First-principles data

## initial complex formed between PtF$_6$ and CH$_3$CH$_2$OH in the gas phase before protolytic cleavage to Pt(CH$_3$CH$_2$O)F$_5$ and HF, triplet multiplicity
ωB97M-V//ωB97X-D3(BJ) results
remark: not checked against measurements; strong spin-orbit coupling is left out
H(298 K) − ΣH(free reactants, 298 K): -177.4 kJ/mol

## reactant complex (RC) for Sb(N(CH$_3$)$_2$)3 + O → Sb(CH$_3$NCH$_2$)(N(CH$_3$)$_2$)2 + OH, a gas-phase abstraction, triplet multiplicity
ωB97M-V//ωB97X-D3(BJ) results
remark: not checked against measurements
H(298 K) − ΣH(free reactants, 298 K): -142.0 kJ/mol